First-principles data

Calculations on near-interfacial H_i defect in an a-Al2O3/a-InGa3Zn2O8 stack (site in a-Al2O3 at 2.6 Å from interface no. 1, bound to 1 O in the +1 state and to 1 Al in the -1 state) with r2SCAN meta-GGA (remark: one site in one model; one charge is only metastable; the same calculation in HSE06 missed its lab check) yield a transition level above valence band of amorphous InGa3Zn2O8 (+1/0) of 4.75 eV and a transition level above valence band of amorphous InGa3Zn2O8 (+1/-1) of 3.14 eV.